| crystal | space group | system | theory | E_surf [J/m²] |
|---|---|---|---|---|
| tetragonal germanium monophosphide | No. 107 | (110)-oriented surface, 7.5 Å film | DFT-PBEsol | 0.68 |